Simulation summary

boron arsenide (#216), shear displacement of 1/6[11-2] across the (111) slip plane, glide set, free-electron concentration of 10×10²⁰ cm⁻³ by LDA on r2SCAN geometries (remark: not checked against measurements) → unstable stacking energy, atoms relaxed only perpendicular to the fault plane 2416 mJ/m², GSFE at full slip (normal relaxation only) 49.1 mJ/m²
electron-impact fragmentation of CrI2 gas into the cation CrI⁺ and the atomic anion I⁻ by ωB97M-V//ωB97X-D3(BJ) (remark: not checked against measurements) → thermodynamic threshold (T = 0 K) 7.37 eV